Crystal & Space group & System & Method & Remark & Result & expt. \\
\hline
LaSi2TaO8 & No. 119 & - & r2SCAN meta-GGA & doubtful & directional harmonic mean hole mass ⟨1/mh*⟩⁻¹ 1.323 m_e & - \\
Na4SnS4 & P-421c & - & DFT-LDA & - & directional harmonic mean hole mass ⟨1/mh*⟩⁻¹ 0.907 m_e & - \\
CaSrSn2O6 & No. 123 & - & DFT (PBE) & doubtful & directional harmonic mean hole mass ⟨1/mh*⟩⁻¹ 1.046 m_e & - \\
SnZrS4 & - & sheet & r²SCAN+rVV10 & - & directional harmonic mean hole mass ⟨1/mh*⟩⁻¹ 0.463 m_e & - \\
ZnSiN2 & No. 160 & - & DFT (PBEsol) & - & directional harmonic mean hole mass ⟨1/mh*⟩⁻¹ 0.560 m_e & - \\
calcite LuBO3 & R-3c & +2% biaxial strain in the (0001) plane & DFT (PBEsol) & - & directional harmonic mean hole mass ⟨1/mh*⟩⁻¹ 1.290 m_e; energy relative to the unstrained structure 7.362 meV atom⁻¹; average in-plane normal stress (+ tensile, − compressive) 5.448 GPa & - \\
galena (PbS) & No. 225 & under an applied pressure of 2 GPa & AM05 & - & directional harmonic mean hole mass ⟨1/mh*⟩⁻¹ 0.106 m_e & PbS (Fm-3m) at ambient pressure: hole mass = 0.1 m_e \\
Zn2As2O7 & C2/m & +2.4% biaxial strain in the (010) plane, other dimensions held & PBE+D3(BJ) & - & directional harmonic mean hole mass ⟨1/mh*⟩⁻¹ 1.843 m_e & - \\
GeSi2O6 & No. 5 & ε_biax = -1% in the (001) plane & mBJ & doubtful & directional harmonic mean hole mass ⟨1/mh*⟩⁻¹ 4.195 m_e & - \\
TiSi6C7 & No. 160 & -1.5% axial strain in the [0001] direction & GFN1-xTB (tight binding) & - & directional harmonic mean hole mass ⟨1/mh*⟩⁻¹ 1.313 m_e; energy relative to the unstrained structure 2.720 meV atom⁻¹; tension-positive uniaxial stress -5.156 GPa & - \\
PbSn3O4 & Cm & - & DFT-LDA & - & directional harmonic mean hole mass ⟨1/mh*⟩⁻¹ 0.887 m_e & - \\
GaSe & - & two-dimensional structure & DFT (PBE) & - & directional harmonic mean hole mass ⟨1/mh*⟩⁻¹ 3.162 m_e & - \\
Sr3ZrHfTiO9 & No. 38 & ε_biax = +0.75% in the (100) plane & r2SCAN meta-GGA & - & directional harmonic mean hole mass ⟨1/mh*⟩⁻¹ 1.442 m_e; energy relative to the unstrained structure 1.517 meV atom⁻¹; average in-plane normal stress (+ tensile, − compressive) 2.628 GPa & - \\
GeMgO2 & P21/m & on the lattice of SnMgO2 & r2SCAN meta-GGA & - & directional harmonic mean hole mass ⟨1/mh*⟩⁻¹ 1.186 m_e & - \\
TaNb2AsO10 & No. 99 & - & DFT (PBE) & - & directional harmonic mean hole mass ⟨1/mh*⟩⁻¹ 1.426 m_e & - \\
Sn2GeSiO8 & No. 12 & - & mBJ & - & directional harmonic mean hole mass ⟨1/mh*⟩⁻¹ 1.732 m_e & - \\